DFT results

Si-O bond breaking by HF2⁻ (aqueous, SiO_xN_y cluster model SiF3-OSi(NH2)3), 3 further explicit waters, etchant at 1 mol/L, associative path / LC-ωPBE-D3(BJ)/SMD//B3LYP-D4 (remark: this method missed its lab check; no saddle was found, so a constrained structure stands in for it) / activation free energy ΔG‡ from the isolated reactants to TS1 at 25 °C (H transfer with formation of the Si-O bond): 28.6 kJ/mol
aqueous cleavage of the Sb-O bond of Sb(OH)2-OSb(OH)2 (a cluster model of the native oxide of a III-V compound of Sb) by HF with H3O⁺, 3 further explicit waters, etchant at 1 mol/L, its parts already together, associative path / ωB97M-V/SMD//B3LYP-D4 (remark: this method missed its lab check; no saddle was found, so a constrained structure stands in for it) / activation free energy ΔG‡ from the isolated reactants to TS1 at 25 °C (H transfer with formation of the Sb-F bond): 18.2 kJ/mol / TS3 free energy vs. free reactants (Sb-O bond rupture, 25 °C): -5.7 kJ/mol